Computed values

Formula	Space group	System	Method	Result	experimental value
In₂AlBP₄	I4̄2m, no. 121	-	r2SCAN+D3(BJ)	volume per atom 20.0 Å³/atom	-
Be₅Ti	P6/mmm, no. 191	-	rMS-RPBEl	volume per atom 9.6 Å³/atom	-
MgBeGe₂P₄	I4̄, no. 82	-1.2% biaxial strain in the (001) plane	CHGNet 0.3.0+D3(BJ) (machine-learned potential)	volume per atom 19.2 Å³/atom	-
Ba₂SSe	R3̄m, no. 166	-	PET-OMAD-S (machine-learned potential)	incompressibility 41 GPa	-
As₂SnSe₅	P1, no. 1	on the lattice of Sb2SnSe5	B3PW91	calculated band gap 2.07 eV	-
Cu₄Co₄Pt₂MnNi	I4/mmm, no. 139	-	DFT-PBEsol	volume per atom 11.9 Å³/atom	-
Ca₂Rh₃Co	R3̄m, no. 166	-	r2SCAN+rVV10	volume per atom 17.0 Å³/atom	-
calcium bismuthide	R3̄, no. 148	-	DFT-r2SCAN	E_f -1.05 eV per atom	Ca3Bi2 (phase not stated): formation enthalpy -126 kcal/mol (298 K)